Computed values

The etch step (*Si)(*SiH)2SiH + NH3(g) → (*Si)(*SiH)SiH(NH2) + *SiH2 (NH3 breaking the Si-Si chain bond) on Si(110), with one H on each top Si atom (1.25 nm² cell) was studied in rev-vdW-DF2//r²SCAN+rVV10 (remark: r2SCAN+rVV10 missed its lab check on barriers), where its Ea (from the adsorbed state) equals 1.76 eV, its barrier height relative to the separated reactants equals 1.60 eV, its Ea,rev equals 0.97 eV and its overall barrier height (largest energy of any state relative to any preceding state) equals 1.76 eV. one Pb atom on free-standing monolayer 1H-MoSe2 with one Se vacancy in the upper face (where it lands from above, in a periodic sheet of 80 atoms) was studied in r²SCAN+rVV10, where its absolute HOMO level on the vacuum scale, atom side equals -5.17 eV and its bottom empty electronic level, measured from the vacuum level on the side where the atom sits equals -4.52 eV. Within optB88-vdW//rev-vdW-DF2, the reaction Al(CH3CH(CH2)CH3)(iPr-amd)* → Al(CH3CH(CH2)CH3)* + iPr-amd* on Al/Ni-terminated NiAl(110) (iPr-amd: N,N'-diisopropylacetamidinate) (remark: this method puts whole depositions too far uphill) is found to have a reaction energy with each species adsorbed separately of 0.53 eV. gaseous SnH2(NMe2)2 (name: bis(dimethylamido)dihydridotin) was studied in PBE0-D3(BJ)//ωB97X-D3(BJ) (remark: not checked against measurements; the ion is at best metastable), where its AEA equals 0.06 eV and its VDE of the anion equals 1.29 eV. Within binary-encounter-Bethe (BEB) theory on Hartree-Fock orbitals with an ωB97M-V threshold, gaseous MoCp(OMe)2 (name: (cyclopentadienyl)dimethoxomolybdenum) (remark: not checked against measurements; its ionization threshold is unsure; Hartree-Fock's electronic state may differ from DFT's) is found to have a total electron impact ionisation cross-section at 50 eV of 22.4 Å², a total electron impact ionisation cross-section at 70 eV of 24.1 Å², a total electron impact ionisation cross-section at 100 eV of 23.8 Å², a total electron impact ionisation cross-section at 200 eV of 19.3 Å², a total electron impact ionisation cross-section at 500 eV of 11.5 Å² and a total electron impact ionisation cross-section at 1000 eV of 7.03 Å². Within r²SCAN + T-matrix and Boltzmann transport, interstitial aluminum in 4H-silicon carbide (space group P63mc) (4H host, 1×10²⁰ defects per cm³ in charge state +3, scattering by free electrons and holes omitted) (remark: this method missed its lab check on dopants that give free carriers; the defect's scattering is probably a little low) is found to have a mean phonon-defect scattering rate at 2 THz (force-constant perturbation only) of 0.053 ns⁻¹, a mean phonon-defect scattering rate at 3 THz (force-constant perturbation only) of 0.29 ns⁻¹, a mean phonon-defect scattering rate at 4 THz (force-constant perturbation only) of 1.0 ns⁻¹, a mean phonon-defect scattering rate at 6 THz (force-constant perturbation only) of 7.7 ns⁻¹, a mean phonon-defect scattering rate at 8 THz (force-constant perturbation only) of 84 ns⁻¹ and a mean phonon-defect scattering rate at 12 THz (force-constant perturbation only) of 200 ns⁻¹. SiH2(NEt2)2 adsorbed on fluorinated monoclinic HfO2(-111), with 18.3 F per nm² (associative (non-dissociative) adsorption at 0.57 nm⁻²) was studied in RPBE-D3//r²SCAN+rVV10 (remark: not checked against measurements; the surface is metastable, as it has a lower form; a bond of the surface opens), where its E_ads (negative for stable adsorption) equals -1.62 eV. Within rev-vdW-DF2, surface-bound CH3C on the (10-15) facet of ruthenium (slab area 1.35 × 10⁻¹⁴ cm² per cell) is found to have an average formation energy per adsorbate with respect to CH4 and H2 gases, 0.7 adsorbates/nm² of 0.95 eV, an average formation energy per adsorbate with respect to CH4 and H2 gases, 3.0 adsorbates/nm² of 0.85 eV, an average formation energy per adsorbate with respect to CH4 and H2 gases, 4.4 adsorbates/nm² of 0.89 eV, an average formation energy per adsorbate with respect to CH4 and H2 gases, 5.9 adsorbates/nm² of 0.99 eV, an average formation energy per adsorbate with respect to CH4 and H2 gases, 7.4 adsorbates/nm² of 1.12 eV and an average formation energy per adsorbate with respect to CH4 and H2 gases, 8.9 adsorbates/nm² of 1.24 eV. The reaction O-H* + Ru(tmm)(CO)3 → O-Ru(CO)3(tmm·H)* (Ru(tmm)(CO)3 = tricarbonyl(trimethylenemethane)ruthenium) at a full inhibitor layer of acetic acid (bound by AcOH + OH* → C2H3O2* + H2O; 3.4 per nm²) on amorphous SiO2 with 4.1 OH per nm² (1.45 nm² cell, gas at 10 Pa) was studied in transition-state theory on rev-vdW-DF2//r²SCAN+rVV10 (remark: not checked against measurements; an unconfirmed saddle; one patch of a glass that a learned potential made; the slab has a lower form; with estimated vibrations), where its lg(k/s⁻¹) for the reaction starting from the adsorbed state, 250 °C equals -4.2. cyclo[CH(SiI3)CHCHCHCH] adsorbed on Ni/Si-terminated NiSi(010) (axes b < a < c) was studied in RPBE//rev-vdW-DF2 (remark: the same calculation in rev-vdW-DF2 missed its lab check), where its adsorption energy (negative values indicate binding) equals -0.66 eV and its E_f (vs. HI(g), SiH4(g), CH4(g), H2(g)) equals 4.21 eV. the electron-attachment-induced fragmentation of vapor-phase SiCl3(O2CH) into SiCl2(O2CH)⁻ and neutral Cl was studied in CCSD(T)//ωB97X-D3(BJ) (remark: not checked against measurements), where its thermodynamic threshold energy at 0 K equals 1.75 eV. Within LAK ΔSCF on r²SCAN geometries, an In atom (neighbours O at 2.04, 2.15, 2.22 and 2.35 Å; H at 1.72 Å; nearest metal Ga at 3.29 Å; 1.72 Å from the defect) at interstitial H (charge -1; as H on metal; nearest metals In at 1.7 Å, Zn at 2.7 Å, In at 2.7 Å, Zn at 3.9 Å and Ga at 3.9 Å) in low-density a-InGaZnO4 (ρ = 5.53 g/cm³) (remark: not checked against measurements; a learned potential made the glass; usually not the lowest form at this charge; includes a lasting rearrangement of the glass; without the cell's charged background, about 0.2 eV higher per unit of positive charge) is found to have an In 3d XPS binding energy shift vs. the mean over In atoms in the defect-free film of 0.02 eV. Within DFT (r2SCAN), SrTiO3 (space group Pm-3m) (cubic perovskite structure, in shear on (110) along [001], other stresses relaxed) (remark: in r2SCAN the structure is unstable, or nearly so, even before it's strained) is found to have a stored elastic energy under 1.4% shear deformation of 0.9 meV/atom, a stored elastic energy under 3.5% shear deformation of 5.6 meV/atom, a stored elastic energy under 7% shear deformation of 22.3 meV/atom, a stored elastic energy under 10.5% shear deformation of 50.3 meV/atom, a stored elastic energy under 14% shear deformation of 89.4 meV/atom and a stored elastic energy under 17.5% shear deformation of 139.7 meV/atom. Within harmonic transition-state theory on optB88-vdW//rev-vdW-DF2, cleavage of hydrogen from surface-bound N(CH3)3, with CH3N(CH2)CH3 and H both staying adsorbed, on Al3Ti(110) terminated by aluminum (remark: the same calculation in rev-vdW-DF2 missed its lab check on barriers) is found to have a log10 of the forward rate coefficient in s⁻¹ at 200 °C of -2.8, a log10 of the forward rate coefficient in s⁻¹ at 300 °C of -0.1, a log10 of the forward rate coefficient in s⁻¹ at 400 °C of 1.9 and a base-10 logarithm of the reactive sticking coefficient at 300 °C of -7.9. Within scalar-relativistic r²SCAN, a pair of neutral He and Zr atoms in vacuum (lowest state identified, spin-unrestricted SCF) is found to have a difference between the numbers of majority- and minority-spin electrons at 1.3 Å of 4, a difference between the numbers of majority- and minority-spin electrons at 1.4 Å of 4, a difference between the numbers of majority- and minority-spin electrons at 1.5 Å of 4, a difference between the numbers of majority- and minority-spin electrons at 1.6 Å of 4, a difference between the numbers of majority- and minority-spin electrons at 1.8 Å of 4 and a difference between the numbers of majority- and minority-spin electrons at 2 Å of 4. Within ωB97M-V//ωB97X-D3(BJ) (ωB97X-V for some structures), the gas-phase protolysis Ru(C2H5)Cp(CO)2 + HCOOH → Ru(C2H5)(HCOO)(CO)2 + CpH (remark: this method missed its lab check on activation energies) is found to have an enthalpy of activation at 298 K (singlet pathway, from separated reactants) of 139.6 kJ mol⁻¹.